DFT results

r2SCAN+U predicts that O$_4$SnTi in P$\bar{4}$2$_1$m has a modulus of rigidity (G) of 108 GPa and a tensile modulus of 277 GPa.
r2SCAN predicts that rhombohedral AlBiO$_3$ in R3c (temperature: 300) has a lattice thermal conductivity along [001] at room temperature obtained by solving the BTE with r2SCAN force constants of 5.12 W/m·K.
HSE06+D3 predicts that BiTe$_3$Tm in R3m has a D$_{calc}$ of 8.02 g/cm3 and a decomposition energy (negative if stable) of 21 meV per atom.
DD-RSH-CAM with spin-orbit coupling gives Ba3La4O9 in R3 a computed bandgap energy of 5.6 eV.